Simulation summary

DFT-PBEsol predicts that a Se_Sb center (next to 1 Al and 3 In) in Al5InP4Sb2 (No. 156) (1 in 6) has an energy of substitution of -1.03 eV. DFT-PBEsol predicts that Cr substituting for Mn in SrMnNiAs2 (I-4m2) (1 in 5) has an energy of substitution of 0.15 eV. DFT-r2SCAN gives a Sn_Sb center in CuSc4C2Sb (No. 187) (1 in 4) (remark: doubtful: the cells may differ in a second way, such as a distortion that only some of them made, so their differences needn't come from the stated change) an energy of substitution of 0.20 eV. DFT-PBEsol gives a Zr_La center in CuLaO3 (No. 40) (1 in 8) an energy of substitution of -0.54 eV.